First-principles data

formula, space group, functional, shear modulus (Hill average) [GPa], Young's modulus (Hill average) [GPa], elastic constant C11 [GPa], elastic constant C12 [GPa], elastic constant C13 [GPa], elastic constant C33 [GPa]
In3GaTe2Se2, R3m, PET-OMat-S+D3(BJ) (machine-learned potential), 13.87, 35.51, 60.52, 21.17, 13.78, 34.82